Formula  System  Functional  Remark  Result
a-InGaZnO<sub>4</sub> (cooled at 3 K/ps) with interstitial O  at a site where it rests at charge 0 as a peroxide ion, with O bonded to Ga at 1.89 Å, In at 2.19 Å, and O bonded to Zn at 1.96 Å, In at 2.25 Å, Ga at 2.33 Å  DD-PBE0  a learned potential made the glass; not checked against measurements, and a related check on crystals missed; a single hole may be bound too weakly; one site in one model  effective electron correlation energy (U) -0.75 eV
hydrogen interstitial near the interface of nitrided SiO<sub>2</sub> on polar 4H-SiC surfaces  1.2 Å into the amorphous SiO2 from interface 2, the C face, (000-1), of 4H-SiC against nitrided SiO2, bonded to 1 N at charge +1, bonded to 1 O at charge -1  r2SCAN meta-GGA  one site in one model; the H stays a proton, with its electrons on the stack's own atoms; its depth differs with its charge; the same calculation in HSE06 missed its lab check  effective Hubbard correlation energy U of the defect at charge 0 -0.25 eV